DFT results

Compound  Symmetry  Case  measured  Functional  Remark  Result
A15 Nb3Te  -  rhenium-for-niobium substitution, 1 in 24  -  OFR2  doubtful: it includes the strain energy of another functional's geometry  ΔE_sub 1.27 eV
CaNbRh2  -  (110) film, about 9 Å thick (on the ordered crystal's own axes)  -  DFT-r2SCAN  -  density of states within about 0.2 eV of the Fermi energy 0.738 states/eV per atom
TaLaN2O  Pmc21  neutral tantalum vacancy, 40-atom cell  -  DFT-r2SCAN  -  total magnetic moment per cell 5 μ_B; maximum atom-resolved spin moment 0.927 μ_B
SnGe4Si  I-4m2  -  -  DFT-PBEsol  -  G_H 39.70 GPa; E_VRH 98.92 GPa; elastic tensor component C11 120.1 GPa; elastic tensor component C12 31.28 GPa; elastic tensor component C13 44.48 GPa; elastic tensor component C33 103.3 GPa
δ-WN  P-6m2  La substituting for W, 25% La  -  r²SCAN+rVV10+SOC  -  density of states within about 0.4 eV of the Fermi energy 0.310 states/eV per atom
ordered Mg0.125Zn0.875O  C2  neutral zinc vacancy (site 3 of 4), 32-atom cell  -  DFT-r2SCAN  -  calculated largest energy gap near the Fermi level 1.559 eV; calculated electronic gap between occupied and empty levels 0.000 eV
HgCd2Se3  Cm  neutral copper interstitial, 30-atom cell, from the pure elements  -  DFT (LDA)  doubtful: it includes the strain energy of another functional's geometry  E_form 1.23 eV
SnAu5  R32  yttrium-for-gold substitution (next to 10 Au and 2 Sn), 1 in 20  -  DFT-PBEsol  -  density of states within about 0.4 eV of the Fermi energy 0.323 states/eV per atom
SrCu2SnSb2  P-3m1  P substituting for Sb, 1 in 8  -  DFT-r2SCAN  -  lattice constant a 4.415 Å; cell parameter along the c axis 8.619 Å; avg. dopant–NN distance (3 neighbors) 2.305 Å; relative change in mean atomic volume -2.306 %
NaCsPo  P4/nmm  -  -  PET-MAD-S 1.6 (machine-learned potential)  -  compression modulus 13 GPa
monoclinic hafnium oxide  -  cerium-for-hafnium substitution, 1 in 8  -  DFT-PBEsol  doubtful: two programs disagree under PBEsol  ΔE_sub 1.02 eV
YHBrI  P-3m1  ultrathin sheet, 1 layer  -  DFT (LDA)  -  effective mass of electrons 0.35 m_e
magnesium orthosilicate  Cmc21  manganese-for-silicon substitution, 1 in 6  undoped Mg2SiO4 (forsterite, Pnma): optical gap 7.5 eV (single crystal, onset of absorption, possibly excitonic, band gap may be higher, optical transmission)  DFT-HSE06  -  calculated largest energy gap near the Fermi level 3.703 eV; calculated electronic gap between occupied and empty levels 3.703 eV; total magnetic moment per cell 3 μ_B; maximum atom-resolved spin moment 2.697 μ_B
Ag2SrTe2(001) slab  C2/c  10.1 Å film  -  DFT (LDA)  -  CBM depth below vacuum 3.32 eV
NiFe5(010) slab  C2/m  14.6 Å film  -  HSE03  not the ground state  net spin moment 2.55 Bohr magnetons per atom
ordered AlAs0.5Sb0.5  Cm  -  -  r²SCAN+D3(BJ)  -  density of states within about 0.4 eV of the Fermi energy 0.272 states/eV per atom
Co3Si(001) slab  Cmcm  5.5 Å film  -  PET-OMat-S (machine-learned potential)  -  surface energy γ 2.44 J/m^2
ZrLiSe2(11-20) slab  P-3m1  11.0 Å film  -  mBEEF  doubtful: it includes the strain energy of another functional's geometry  surface energy γ 0.55 J/m^2
Ag7Pd2  P-62m  neutral silver vacancy (13-fold site), 27-atom cell, Ag-rich  -  PET-OMat-S (machine-learned potential)  -  E_form 1.12 eV
HfScMg(100) slab  P4/nmm  7.9 Å film  -  WC  -  density of states within about 0.2 eV of the Fermi energy 1.314 states/eV per atom
YSiTe3  -  neutral Y vacancy in a sheet, 40-atom cell  -  HISS  -  ionization potential 6.04 eV
BaScAs  P4/nmm  (101) surface, 4.0 Å film  -  DFT-r2SCAN  -  work function 3.10 eV
platinum  Fm-3m  -  -  DFT-r2SCAN  -  density of states within about 0.4 eV of the Fermi energy 1.505 states/eV per atom
Cu2CaSrF8  I-4  neutral copper self-interstitial, 24-atom cell  -  r²SCAN+D3(BJ)  -  total magnetic moment per cell 3 μ_B; maximum atom-resolved spin moment 0.688 μ_B